Calculated properties

## Ba₉Sn₁₁O₃₀ (P1, triclinic)
r2SCAN results
G: 98 GPa
Young's modulus E: 242 GPa

## GaAl₃Sb₃As (Pmn2₁, orthorhombic)
r2SCAN+rVV10 results
G: 35 GPa
Young's modulus E: 88 GPa

## defect chalcopyrite HgGa2S4 (I-4)
r2SCAN+rVV10 results
G: 23 GPa
Young's modulus E: 60 GPa

## K₃Er₂IrS₆ (C2/m, monoclinic)
r2SCAN results
G: 28 GPa
Young's modulus E: 71 GPa

## CuPtO2 (Pmna)
r2SCAN results
G: 49 GPa
Young's modulus E: 134 GPa

## W₂Co₃Ge (P6₃/mmc, hexagonal)
PBEsol results
G: 151 GPa
Young's modulus E: 388 GPa

## La₂Cu₂In (P4/mbm, tetragonal)
r2SCAN results
G: 21 GPa
Young's modulus E: 57 GPa

## CuMoN₂ (P6̄m2, hexagonal)
r2SCAN results
G: 66 GPa
Young's modulus E: 181 GPa

## Th₂Si₃S (Cmcm, orthorhombic)
LDA results
G: 58 GPa
Young's modulus E: 149 GPa

## Rh₂CuBi₆ (Cm, monoclinic)
r2SCAN results
G: 16 GPa
Young's modulus E: 43 GPa

## Ba4IrO7 (P-1)
r2SCAN results
G: 20 GPa
Young's modulus E: 56 GPa

## Ga4Se3S (P63mc)
r2SCAN+rVV10 results
G: 20 GPa
Young's modulus E: 51 GPa

## YAl₃S₆ (P3̄1c, trigonal)
r2SCAN results
G: 7 GPa
Young's modulus E: 19 GPa

## K2La2Ti3O10 (I4/mmm)
r2SCAN results
G: 60 GPa
Young's modulus E: 154 GPa

## Pt2Hf5N4 (R-3m)
r2SCAN results
G: 107 GPa
Young's modulus E: 278 GPa

## Zr₄MoGe₃ (I4/mcm, tetragonal)
LDA results
G: 78 GPa
Young's modulus E: 202 GPa

## SrHfAs₂ (R3̄m, rhombohedral)
r2SCAN+rVV10 results
G: 52 GPa
Young's modulus E: 127 GPa

## Ga₆Al₇Sb₁₃ (R3, rhombohedral)
r2SCAN+rVV10 results
G: 33 GPa
Young's modulus E: 84 GPa

## Dy6Ni16Al7 (Fm-3m)
r2SCAN results
G: 62 GPa
Young's modulus E: 160 GPa

## YAc₈Sc₇O₂₄ (P1̄, triclinic)
r2SCAN results
G: 82 GPa
Young's modulus E: 209 GPa

## AlGeS (R3̄m, rhombohedral)
r2SCAN+D4 results
G: 25 GPa
Young's modulus E: 62 GPa

## TbCrSi (P6̄2m, hexagonal)
r2SCAN results
G: 64 GPa
Young's modulus E: 154 GPa

## ZrRhIr₂Au₂ (C2/m, monoclinic)
r2SCAN results
G: 73 GPa
Young's modulus E: 196 GPa

## rocksalt calcium telluride (Fm3̄m, cubic)
r2SCAN results
G: 26 GPa
Young's modulus E: 65 GPa